Computed values

USbTe in P4/nmm, neutral Te monovacancy, 24-atom cell by HSE → average DOS within approximately ±0.4 eV of the Fermi level 0.364 states/eV per atom, electron spin polarization in an energy window around EF 48.75 %, net μ_spin per cell 23.48 μ_B, highest spin magnetic moment among all atomic sites 2.698 μ_B
CaNi₄AsP₂ in P4/mmm, Sb incorporated on the P sublattice, 1 in 8 by r²SCAN+SOC → average DOS within approximately ±0.4 eV of the Fermi level 0.553 states/eV per atom